Simulation summary

tetragonal Cu2NiTi (001) surface in P4/nmm, 10.4 Å film; TM; density of states within about 0.2 eV of the Fermi level 0.708 states/eV per atom
orthorhombic Mo3Nb2Ti in Amm2; TM; density of states within about 0.2 eV of the Fermi level 0.999 states/eV per atom
Ca3FeN3 in Cmcm, (010) surface, 9.9 Å film; DFT-PBEsol; density of states within about 0.2 eV of the Fermi level 0.448 states/eV per atom; spin polarisation near the Fermi level 28.56 %; largest spin moment on one atom 2.138 μB
CrP2 in C2/m, (100) surface, 14.1 Å film; HSE03; density of states within about 0.2 eV of the Fermi level 0.230 states/eV per atom
tetragonal NiPdSrSb2 (100) surface in P4/nmm, 9.0 Å film; TASK; density of states within about 0.2 eV of the Fermi level 0.441 states/eV per atom
tetragonal Al5Co4Ir (110) surface in P4/mmm, 6.1 Å film; DFT-PBEsol; density of states within about 0.2 eV of the Fermi level 0.802 states/eV per atom
Ni2GaP in P21/c, (010) surface, 8.4 Å film; BEEF-vdW; density of states within about 0.2 eV of the Fermi level 0.578 states/eV per atom
AgAu5Sc6, (010) surface slab, about 7 Å thick ({110} on the underlying cubic axes), with Cu for the outermost Au; DFT-PBEsol (remark: doubtful); density of states within about 0.2 eV of the Fermi level 1.016 states/eV per atom
orthorhombic V5Ti (100) surface in Cmmm, 6.5 Å film; r²SCAN+D3(BJ)-ATM; density of states within about 0.2 eV of the Fermi level 1.591 states/eV per atom
In2CoNiSb2 in R3m, (11-20) surface, 4.3 Å film; DFT-r2SCAN; density of states within about 0.2 eV of the Fermi level 0.625 states/eV per atom
hexagonal Sn2In3PtY3 (10-10) surface in P-62m, 19.5 Å film; HSE12s; density of states within about 0.2 eV of the Fermi level 0.344 states/eV per atom
Mg5In2Sn2, (001) film, about 12 Å thick (on the ordered crystal's own axes), with Cd for the outermost In; DFT-PBEsol (remark: doubtful); density of states within about 0.2 eV of the Fermi level 0.328 states/eV per atom
hexagonal MoWTa2P4 (11-20) surface in P-6m2, 6.5 Å film; r²SCAN+rVV10; density of states within about 0.2 eV of the Fermi level 0.875 states/eV per atom
Sr2Zn6Ga3 in P-62m, (10-10) surface, 13.3 Å film; BEEF-vdW; density of states within about 0.2 eV of the Fermi level 0.438 states/eV per atom
Pt3Cu4 in I4/mmm, (001) surface, 12.1 Å film; DFT-PBEsol; density of states within about 0.2 eV of the Fermi level 0.673 states/eV per atom
tetragonal Ga2ZnY3 in P4/mmm; TM (remark: doubtful); density of states within about 0.2 eV of the Fermi level 0.513 states/eV per atom